Calculated properties

| crystal | space group | method | enthalpy of formation [eV/atom] |
|---|---|---|---|
| ScMo6S8 | R-3 | r²SCAN | -0.99 |
| calcium lutetium indium oxide (CaLuInO4) | Imma, #74 | r²SCAN | -2.92 |
| I1 La1 Si1 Y1 | P3m1, #156 | r²SCAN | -1.04 |
| dysprosium protactinium oxide (DyPaO4) | R-3m, #166 | r²SCAN | -4.04 |